Computed values

## CaSnS2 (space group P21/m)
r²SCAN+rVV10 shifted to the HSE06 gap results
calculated optical absorption onset relative to Eg: 0.08 eV
photon energy at which the direct absorption coefficient reaches 10 μm⁻¹: 1.99 eV
direct contribution to the absorption coefficient at 589 nm: 12 per μm
η_max of an ideal 0.5 μm thick solar cell (direct transitions only): 24.3 %

## LaCeMo2O8 (space group I-4)
r²SCAN+U shifted to the HSE06 gap results
calculated optical absorption onset relative to Eg: 0.21 eV
photon energy at which the direct absorption coefficient reaches 10 μm⁻¹: 4.92 eV
direct contribution to the absorption coefficient at 589 nm: 3.1 per μm
η_max of an ideal 0.5 μm thick solar cell (direct transitions only): 22.1 %